Calculated properties

crystal	case	theory	remark	thermodynamic threshold energy at 0 K [eV]
the gas-phase dissociative electron attachment e⁻ + GaMe3(NHMe2) → GaMe3⁻ + HNMe2	-	ωB97M-V//ωB97X-D3(BJ)	not checked against measurements	1.05
dissociative attachment process e + CoOCl → Cl + CoO⁻ in the gas phase	-	ωB97M-V//ωB97X-D3(BJ)	not checked against measurements; a ground state's spin is unsure	2.44
dissociative electron capture by gaseous GeF(NH2) to give Ge(NH2) + F⁻	-	B2GP-PLYP-D3(BJ)//ωB97X-D3(BJ)	not checked against measurements	2.14
the gas-phase dissociative electron attachment e⁻ + CH3CF2 → CF2 + CH3⁻	parent molecule: 1,1-difluoroethyl radical	ωB97M-V//ωB97X-D3(BJ)	not checked against measurements	2.44
dissociative electron capture by gaseous F3NO to give NF3 + O⁻	-	B2GP-PLYP-D3(BJ)//ωB97X-D3(BJ)	not checked against measurements	1.51
the gas-phase ion-pair formation e⁻ + SbI → Sb⁺ + I⁻ + e⁻	-	r2SCAN-D4//ωB97X-D3(BJ)	not checked against measurements; an atom's spin-orbit lowering may be too small	8.05
the gas-phase ion-pair formation e⁻ + CF2=CH → CF2⁺ + CH⁻ + e⁻	parent molecule: 2,2-difluorovinyl radical	PBE0-D3(BJ)//ωB97X-D3(BJ)	not checked against measurements	15.03
the gas-phase ion-pair formation e⁻ + Si(NMe2)2(OMe) → Si(NMe2)2⁺ + OCH3⁻ + e⁻	-	B2GP-PLYP-D3(BJ)//ωB97X-D3(BJ)	not checked against measurements	8.81